Computed values

At the r2SCAN+rVV10 level, rhombohedral NdCsS2 [No. 166] shows a rms displacement along one axis at 298 K (Cs) of 0.131 Å, a rms displacement along one axis at 298 K (Nd) of 0.090 Å and a rms displacement along one axis at 298 K (S) of 0.098 Å.

At the r2SCAN+U level, LaCr(PO4)2 [P-3] shows a rms displacement along one axis at 298 K (La) of 0.099 Å, a rms displacement along one axis at 298 K (Cr) of 0.062 Å, a rms displacement along one axis at 298 K (P) of 0.065 Å and a rms displacement along one axis at 298 K (O) of 0.093 Å.

According to r²SCAN, tetragonal In3Cs [No. 119] has a rms displacement along one axis at 298 K (Cs) of 0.181 Å and a rms displacement along one axis at 298 K (In) of 0.140 Å.

At the r2SCAN+U level, Ba3NiSn2O9 [P-3m1] shows a rms displacement along one axis at 298 K (Ba) of 0.073 Å, a rms displacement along one axis at 298 K (Ni) of 0.058 Å, a rms displacement along one axis at 298 K (Sn) of 0.055 Å and a rms displacement along one axis at 298 K (O) of 0.091 Å.

According to r2SCAN+rVV10, monoclinic Sr2SiTe2Se2 [No. 11] has a rms displacement along one axis at 298 K (Sr) of 0.130 Å, a rms displacement along one axis at 298 K (Si) of 0.105 Å, a rms displacement along one axis at 298 K (Te) of 0.139 Å and a rms displacement along one axis at 298 K (Se) of 0.114 Å.

At the r²SCAN level, Tm3PbC [Pm-3m] shows a rms displacement along one axis at 298 K (Tm) of 0.079 Å, a rms displacement along one axis at 298 K (Pb) of 0.083 Å and a rms displacement along one axis at 298 K (C) of 0.071 Å.

At the r²SCAN level, Rh2O3(III)-type In2O3 shows a rms displacement along one axis at 298 K (In) of 0.064 Å and a rms displacement along one axis at 298 K (O) of 0.074 Å.

At the r²SCAN level, 1111-type FeCaAsF shows a rms displacement along one axis at 298 K (Ca) of 0.093 Å, a rms displacement along one axis at 298 K (Fe) of 0.086 Å, a rms displacement along one axis at 298 K (As) of 0.085 Å and a rms displacement along one axis at 298 K (F) of 0.097 Å.